Computed values

compound  symmetry  system  theory  computed energy band gap [eV]  lab value
w-BN  No. 186  under uniaxial strain of +2.4% in the [1-100] direction  HSE06@PBE  6.59  unstrained BN (phase not stated): band gap = 6.4 eV (300 K, indirect)
K2LiBiCl6  No. 123  -  PBEsol+D3(BJ)  1.34  -
PtCu  P63/mmc  -  PBE  0.00  -
LiF  No. 225  uniaxial [001] strain of +1%, laterally clamped  PBEsol+D3  9.13  unstrained LiF (Fm-3m): band gap = 13.6 eV (direct)
GeSiO4  P63mc  -  HSE06@PBE  5.95  -
SnGeO4  No. 65  -  LDA  0.66  -
ZnSiN2  No. 156  under uniaxial strain of -0.5% in the [0001] direction  HSE06@PBE  2.25  -
ZrTiNb2N4  No. 12  -  PBEsol  0.00  -
Pb2TiTaO6  No. 123  external pressure of 12 GPa  WC  0.00  -
CoZn  P-6m2  -  optB86b-vdW  0.00  -
tetragonal TlInSe2  -  -  PBEsol  0.53  band gap = 1.22 eV (single crystal, 300 K, indirect)
GeS  -  2D sheet  PBEsol  1.64  -